Calculated properties

With PBEsol, we obtain for a (010) slab of Ba$_{2}$LaTaO$_{6}$ (C2/m) (9.1 Å thin film) an ionisation energy of 5.07 eV.

Calculations on a (010) slab of AlGa$_{3}$As$_{4}$ (Cm) (4.0 Å thin film) with HSE06@PBE yield a computed E$_{g}$^dir of 2.520 eV. Experimentally, Ga0.75Al0.25As (alloy, F-43m) has a band gap of 1.81 eV (film, 300 K, direct, reflectivity).

With r²SCAN+rVV10, we obtain for the (100) surface of Cd (I4/mmm) (13.4 Å film) (remark: doubtful: it includes the strain energy of another functional's geometry) a specific surface energy of 0.73 J/m^2. Experimentally, Cd (phase not stated) has a mean surface energy of 0.67 J/m² (573 K).

With PET-OMat-S (machine-learned potential), we obtain for the (110) surface of Pb2SSe (P4/mmm) (12.0 Å film) a specific surface energy of 0.12 J/m^2.